Simulation summary

Within PBE, RuGeS (Pmn21) is found to have a length of lattice vector a of 2.975 angstrom, a b of 5.358 angstrom, a cell length c of 6.087 angstrom, a mass per unit volume of 7.043 g/cm³, a ⟨d_NN⟩ of 2.355 angstrom and a minimum nearest-neighbour distance of 2.316 angstrom.
A substitutional Zn impurity at the Co site (ZnCo) in Co-Cu-Sn compound CoCuSn2 (P-3m1) (25% Zn doping) was studied in r2SCAN, where its length of lattice vector a equals 4.058 angstrom, its cell length c equals 5.067 angstrom, its average of the 8 shortest interatomic distances from the doping site equals 2.694 angstrom and its volumetric strain based on volume per atom equals 2.954 %.